Simulation summary

- cleavage of the B–O bond in the borosilicate glass model cluster B(OH)F–OSi(OH)3 by aqueous F⁻, 3 extra explicit H2O, [etchant] = 1 M, associative alternative to the lowest pathway found: r2SCAN-D4/SMD//B3LYP-D4 (remark: this method missed its lab check) effective activation Gibbs energy at 25 °C (maximum rise above the lowest preceding minimum, reactants included) 87.9 kJ mol⁻¹
- surface of amorphous InGaZnO4, initially clean, on which O atoms at an areal density of 3.4 nm⁻² have each been replaced with 2 F, reaction O(surface) + 2 HF(g) → 2 F(surface) + H2O(g), lateral cell area of 1.16 nm²: HSE06//r2SCAN+rVV10 (remark: not checked against measurements; a rebuilt layer, which a real surface needn't reach; one patch of a glass that a learned potential made) mean energy of reaction for building up this coverage from zero -1.75 eV, coverage-averaged reaction energy, 1.7 nm⁻² → this coverage -1.67 eV
- beta-MoSi2, Sb_{Si} center: DD-RSH-CAM + a hydrogenic model with r2SCAN's band mass (remark: an unsure finite-size correction; this method missed its lab check) transition level ε(+/0) measured from the VBM 0.36 eV, donor ionization energy (+/0) 0.00 eV
- H2SO4-facilitated splitting of the Si–N linkage of Si(OH)3-N(SiH3)2 (a molecular model of silicon nitride) by water in aqueous media, associative mechanism, not the lowest pathway located, 3 additional explicit waters, preformed etchant complex at 1 mol/L: LC-ωPBE-D3(BJ)/SMD//B3LYP-D4 (remark: this method missed its lab check; ωB97M-V's Si-N barriers are far below those from measured etch rates) effective activation Gibbs energy at 25 °C (maximum rise above the lowest preceding minimum, reactants included) 54.3 kJ mol⁻¹
- (Ca, Si)-codoped w-GaN with Ca on 4.17% and Si on 4.17% of cation sites, cell relaxed to zero stress, single Ga44Ca2Si2N48 SQS, all units switched together via the layered hexagonal phase: r2SCAN+rVV10 (remark: not checked against measurements) switching barrier Eb 471.7 meV per formula unit, energy of the polarization-reversed state with respect to the starting state, for a fixed dopant arrangement 1.8 meV per formula unit, switched charge density along c divided by two (Ps) 133.1 μC cm⁻²
- polar orthorhombic Hf0.5Zr0.5O2(001) thin film (space group Pca2_1) with silicon-terminated WSi2(001) top and bottom electrodes shorted together, 8 cation planes thick, ordered alloy, tetragonal WSi2 strained to fit the film, abrupt single-domain model, polarization counted from cubic fluorite: RPBE on r2SCAN+rVV10 geometries (remark: the same calculation in r2SCAN+rVV10 missed its lab check; includes any change in the interface's bonding) Φn(P away from electrode) − Φn(P toward electrode) -0.58 eV
- 4H-SiC (P63mc), S on Si's site, on the quasi-cubic site of Si, net spin 0 μB at charge 0 and 1 μB at charge -1, in a metastable form at charge 0: HISS (remark: this method missed its lab check) acceptor ionization energy (0/-) 3.31 eV, transition level ε(0/-) measured down from the CBM 0.37 eV
- CH adlayer on Si-terminated Mo3Si(110), simulation cell of 1.35 nm² in the surface plane: rev-vdW-DF2 WF at 0.7 per nm² 4.66 eV, mean Bader charge per adsorbate at 0.7 per nm² -1.19 e, WF at 3.0 per nm² 4.53 eV, mean Bader charge per adsorbate at 3.0 per nm² -1.20 e, WF at 5.9 per nm² 4.33 eV, mean Bader charge per adsorbate at 5.9 per nm² -1.29 e
- SiI2/TiSi2(021) adsorption system (C49 phase, Si outermost layer, axes ordered a < c < b): rev-vdW-DF2 (remark: this method missed its lab check; an adsorbate has partly split; some starts fell apart, so it may be short-lived) chemisorption or physisorption energy (negative if bound) -2.36 eV, formation energy relative to HI(g), SiH4(g) and H2(g) -2.45 eV
- bare NiSi(010), in the setting Pnma, whose b is the shortest axis, Cl atom (in BCl2; bonded to B) of reacted BCl3 (split into BCl2 (on Ni and Si) and Cl (on Si)), coverage 0.89 per nm²: PBEsol ΔSCF on r2SCAN+rVV10 geometries (remark: its lab check passed, but had no case like this; the thin slab distorts; the surface is metastable, as it has a lower form; other products may be lower) Fermi-referenced Cl 2p3/2 XPS binding energy calibrated to a single measured peak 198.55 eV
- As1 Ga1, Nb_{Ga} center, neutral charge state, spin moment 2 μB, defect density 1×10²⁰ cm⁻³: r2SCAN + T-matrix and Boltzmann transport (remark: this method missed its lab check; leaves out scattering by the defect's spin or reorientation) phononic thermal conductivity kph at 200 K 45.4 W/m·K, phononic thermal conductivity kph at 400 K 24.0 W/m·K, phononic thermal conductivity kph at 600 K 16.0 W/m·K
- Nb(110) + 3.3 Cl nm⁻² (terrace), etch step *NbCl + *Cl → NbCl2(g) (the Nb is an adatom, and takes Cl from the terrace), lateral cell area of 1.23 nm²: RPBE//r2SCAN+rVV10 (remark: not checked against measurements; its electronic state is in doubt; the open-shell product is less sure) ΔE_rxn including desorption of the products 3.65 eV